First-principles data

We ran r2SCAN meta-GGA on the (1 0 0) surface plane of PaHfCo2 (space group P21/m, No. 11) (ISPIN = 1) and found that its work function is 3.19 eV.